DFT results

Formula; Symmetry; Functional; Enthalpy of formation [eV per atom]
BaSWO6; P3; r2SCAN; -2.24